| formula | case | functional | remark | C-N distance in the transition state (breaking bond) [Å] | magnitude of the transition state's imaginary frequency (rigid slab) [cm-1] | net Bader charge on the adsorbate in the transition state [e] | zero-point correction to the forward barrier [eV] |
|---|---|---|---|---|---|---|---|
| cleavage of nitrogen from surface-bound CH<sub>3</sub>N, with CH<sub>3</sub> and N both staying adsorbed, on TaSi<sub>2</sub>(10-12) terminated by silicon | - | rev-vdW-DF2 | the surface itself rearranges | 2.08 | 630 | -1.52 | -0.12 |
| CH<sub>2</sub>N* dissociation to CH<sub>2</sub>* + N* over Si-terminated HfSi(210) (lattice constants b < c < a) | - | rev-vdW-DF2 | - | 2.02 | 560 | -2.10 | -0.11 |
| the reaction CH2NH* → CH2* + NH* on Si-terminated IrSi(011) (axes b < a < c) | - | rev-vdW-DF2 | - | 2.52 | 325 | -1.56 | -0.14 |
| splitting of CH<sub>2</sub>NH<sub>2</sub>* into co-products CH<sub>2</sub>* and NH<sub>2</sub>* on the (10-15) face of ruthenium | - | rev-vdW-DF2 | - | 2.08 | 439 | -0.37 | -0.13 |
| breakdown of CH<sub>3</sub>N(CH)CH already adsorbed on Al/Ir-terminated IrAl(110) into CH<sub>3</sub>NCH* and CH* | - | rev-vdW-DF2 | - | 1.93 | 370 | -0.69 | -0.10 |
| the reaction HCN* → CH* + N* on Al-terminated RuAl(100) | - | rev-vdW-DF2 | - | 2.03 | 443 | -2.91 | -0.09 |
| breakdown of CH<sub>3</sub>CH(CH<sub>3</sub>)NCHCHNC(CH<sub>2</sub>)CH<sub>3</sub> already adsorbed on Ni/Si-terminated NiSi(111) into CH<sub>3</sub>CH(CH<sub>3</sub>)NCHCHN* and CH<sub>3</sub>CCH<sub>2</sub>* | - | rev-vdW-DF2 | - | 2.30 | 140 | -2.88 | -0.12 |
| reaction CN* → C* + N* on Si-terminated tetragonal WSi2(112) | - | rev-vdW-DF2 | a much lower path may exist | 2.02 | 328 | -3.45 | -0.05 |
| CN dissociation (CN* → C* + N*) on Ir(111) with atomic carbon preadsorbed at 3.9 nm⁻² | in-plane cell area 1.03 nm² | rev-vdW-DF2 | the barrier may be too high, as the path starts above the reactants' lowest state; the layer rearranges into a higher form than its reference, and a lower one may exist; the search may have missed a lower arrangement of the layer | 1.81 | 442 | -0.90 | -0.08 |
| CH<sub>2</sub>NH(ads) → CH<sub>2</sub>(ads) + NH(ads) on CoSi<sub>2</sub>(111) with Si termination | - | rev-vdW-DF2 | the barrier may be too low, as DFT didn't follow the whole path | 2.14 | 233 | -1.62 | -0.11 |
| breakdown of CH<sub>3</sub>NH<sub>2</sub> already adsorbed on Hf/N-terminated HfN(100) into CH<sub>3</sub>* and NH<sub>2</sub>* | - | rev-vdW-DF2 | the program warned about an electronic state | 2.17 | 466 | -0.56 | -0.20 |
| dissociation of adsorbed CN into adsorbed C and N atoms on the Si/Ti-terminated Ti<sub>5</sub>Si<sub>3</sub>(0001) surface | - | rev-vdW-DF2 | the program warned about an electronic state | 1.93 | 354 | -2.76 | -0.06 |